* BIr, (11-20)-oriented film, around 14 Å in thickness: hybrid DFT (HSE06) work function 5.4 eV
* monoclinic In2O7V2 (space group C2/m, #12), (110) surface plane, thickness t = 10.3 Å: DFT (PBEsol) magnetic moment 0.0 μB/atom
* NiAs-type MgSe (space group P63/mmc, #194), V_Mg[0], 36-site supercell, μ_Se at the Se-rich limit: LAK (remark: doubtful: it includes the strain energy of another functional's geometry) formation energy 1.9 eV
* hexagonal Te2W (space group P-6m2, #187), 2D sheet, number of layers: 3: HISS (remark: doubtful) ionization potential 5.0 eV
* orthorhombic MgO5V2 (space group Cmcm, #63): PBEsol+U largest spin moment on one atom 0.720 μB
* tetragonal Ga2In5Sb7 (space group I-4m2, #119), S_Sb (site 3 of 4), 1/14 substitution: hybrid DFT (HSE06) (remark: doubtful: the k-mesh, or the interpolation on it, may be too coarse) substitution energy 0.1 eV
* cubic Al2Ni6Y3 (space group Im-3m, #229), La_Y, 1/12 substitution: DFT (PBEsol) density of states within about 0.4 eV of the Fermi level 0.675 states/eV per atom
* CsRb4I5 (space group R-3m), (11-20) surface, 10.4 Å film: DFT (PBEsol) ionization potential 5.3 eV